| Formula | System | Theory | Remark | Bader charge on Ge in the ground state [e] | net Bader charge of the core-ionized germanium atom, core-hole charge included [e] |
|---|---|---|---|---|---|
| bare Ge(100), with buckled dimers (p(2×2)) | surface Ge atom (bonded to 3 Ge, and to C of the adsorbate; 0.4 Å below the adsorbate-free surface's top heavy atom) beside the adsorbed product of the step AlMe2(OiPr) → AlMe(OiPr)* + Me*, coverage 0.78 per nm² | r²SCAN on r²SCAN+rVV10 geometries | the product may have lower forms | 0.40 | 0.07 |